Simulation summary

GGA-PBE predicts that LaLuO3 (lanthanum lutetium oxide) in P21/m has a mean distance from the Lu site to its 7 nearest neighbours of 2.347 Å.